DFT results

Q: What does HSE06 give for Si substituting for As (site 1 of 3) in Ga7As6Sb (Cm) (1 in 12)?
A: The calculated max. energy gap near E_F is 0.840 eV and the calculated gap between the highest occupied and lowest unoccupied levels is 0.000 eV.

Task: estimate the PBEsol result for a (001)-oriented TiVO4 surface (Pmma, No. 51) (d_slab = 9.4 Å).
Answer: N(E) within ~0.2 eV of E_F 0.480 states/eV per atom, spin polarisation in the vicinity of the Fermi level 93.12 % and largest single-site spin moment (m_max) 0.840 Bohr magnetons

Task: estimate the MACE-MPA-0 (machine-learned potential) result for WRu3 (I4/mmm, No. 139).
Answer: compression modulus 318 GPa

Task: estimate the PBEsol result for a (110)-oriented elpasolite Rb2NaNiF6 surface (d_slab = 5.9 Å).
Answer: largest single-site spin moment (m_max) 0.773 Bohr magnetons

Task: estimate the BEEF-vdW result for VW7 (P4/mmm, No. 123).
Answer: N(E) within ~0.4 eV of E_F 0.428 states/eV per atom

Task: estimate the r2SCAN result for a neutral Ni interstitial in Ni3Cu3S8 (R-3m) (28-atom cell).
Answer: maximum host-atom displacement 0.304 Å

Task: estimate the vdW-DF result for the Se_{i}^0 defect in WVS3Se (P3m1, No. 156) (36-atom supercell).
Answer: N(E) within ~0.4 eV of E_F 0.324 states/eV per atom, spin polarisation in the vicinity of the Fermi level -18.11 %, net magnetic moment of the simulation cell (spin only) 4.464 Bohr magnetons and largest single-site spin moment (m_max) 0.746 Bohr magnetons

Task: estimate the r2SCAN result for Mg2SeTe (P3m1).
Answer: heat of formation -1.24 eV per atom

Q: What does PBEsol give for BeCu (Pm-3m)?
A: The calculated electronic band gap is 0.00 eV.

Task: estimate the HSE06 result for the Cd_{Cu} defect in SrPt2CuGa (I-4m2, No. 119) (1 of 5 replaced).
Answer: N(E) within ~0.4 eV of E_F 0.329 states/eV per atom

Task: estimate the r2SCAN result for a (100)-oriented CaAu4Cd2 surface (I4/mmm, No. 139) (d_slab = 10.6 Å).
Answer: avg. NN distance r_NN 2.800 Å, film thickness t from the outermost nuclear positions 9.664 Å and shortest interatomic distance d_min 2.684 Å

Task: estimate the PBEsol result for the (10-10) surface of Ti3Mo3Ge2Si (P-62m) (6.0 Å film).
Answer: surface formation energy 2.33 J/m²

Q: What does r2SCAN give for the (110) surface of Hf5RuRh4 (P4/mmm) (7.0 Å film)?
A: The surface formation energy is 1.76 J/m².

Q: What does PBEsol give for Fe5B2 (Cmmm, No. 65)?
A: The softest optical mode frequency at q = 0 (negative if unstable) is 162.1 1/cm.

Task: estimate the r2SCAN result for a (110)-oriented Au2AgZn surface (P4/mmm, No. 123) (d_slab = 10.4 Å).
Answer: surface formation energy 0.94 J/m²

Task: estimate the PET-MAD-S 1.6 (machine-learned potential) result for a (010)-oriented Ga2AlP3 surface (Cc, No. 9) (d_slab = 11.6 Å).
Answer: surface formation energy 0.95 J/m²

Q: What does PET-OMAD-S (machine-learned potential) give for the As_{Si} defect in MgLaPdSi2 (I-4m2, No. 119) (1 of 10 replaced)?
A: The substitutional energy is -0.53 eV.

Q: What does PBEsol give for Ba5As2 (C2/c, No. 15)?
A: The heat of formation is -0.76 eV per atom.

Task: estimate the HSE06 result for a (110)-oriented KCaClBr2 surface (Cmcm, No. 63) (d_slab = 12.1 Å).
Answer: electron affinity χ 2.02 eV

Q: What does r2SCAN give for NiAs-type aluminum arsenide?
A: The unit cell dimension a is 3.754 Å and the length of lattice vector c is 5.923 Å.

Task: estimate the LDA result for the (110) surface of TiFe2Si (Fm-3m) (4.0 Å film) (remark: doubtful: it includes the strain energy of another functional's geometry).
Answer: surface formation energy 2.99 J/m²

Q: What does r2SCAN give for the H_{i}^0 defect in CsVS2O8 (P-3, No. 147) (pure-element reservoirs, 36-atom supercell)?
A: The formation enthalpy is 0.79 eV.

Task: estimate the LDA result for the (11-20) surface of MoZnInF6 (P312) (8.2 Å film).
Answer: largest single-site spin moment (m_max) 2.528 Bohr magnetons

Q: What does r2SCAN+D3(BJ) give for a two-dimensional crystal of FGT (Fe3GeTe2) (P6_3/mmc, No. 194) (1 ML)?
A: The cleavage energy is 0.46 J/m².

Q: What does HSE06 give for a (10-10)-oriented Rh2Pt7 surface (P-31m, No. 162) (d_slab = 16.5 Å)?
A: The vacuum work function is 5.04 eV.

Task: estimate the HSE06 result for I substituting for Te (site 1 of 2) in CdZn7S6Te2 (P3m1) (16.7% I).
Answer: calculated gap between the highest occupied and lowest unoccupied levels 0.000 eV

Task: estimate the HSE06 result for the Se_{Br} defect (next to 1 Ca and 2 Pb) in a sheet of Ca2PbBr6 (1 of 18 replaced).
Answer: substitutional energy 2.43 eV

Task: estimate the HSE06 result for Co substituting for Mg in antifluorite Mg2Ge (Fm-3m) (1 in 32) (remark: doubtful: it includes the strain energy of another functional's geometry).
Answer: substitutional energy 0.94 eV

Task: estimate the HSE06 result for a neutral Zn vacancy (site 2 of 3) in CaMg2Zn9 (C2/m) (36-atom cell).
Answer: N(E) within ~0.4 eV of E_F 0.246 states/eV per atom

Q: What does r2SCAN0 give for ordered MgGa0.5Al1.5O4 (R3m, No. 160)?
A: The calculated max. energy gap near E_F is 6.693 eV and the calculated gap between the highest occupied and lowest unoccupied levels is 6.693 eV.

Q: What does AM05 give for the As_{N} defect in SrCa2N2 (P-3m1, No. 164) (1 of 12 replaced)?
A: The calculated max. energy gap near E_F is 1.521 eV and the calculated gap between the highest occupied and lowest unoccupied levels is 1.521 eV.

Task: estimate the PET-OMat-S (machine-learned potential) result for a (101)-oriented BaMg surface (P4/mmm, No. 123) (d_slab = 12.1 Å).
Answer: surface formation energy 0.30 J/m²